First-principles data

| formula | space group | functional | formation energy per atom [eV atom⁻¹] |
|---|---|---|---|
| Nd2ONCl | P3m1 | DFT-r2SCAN | -2.7 |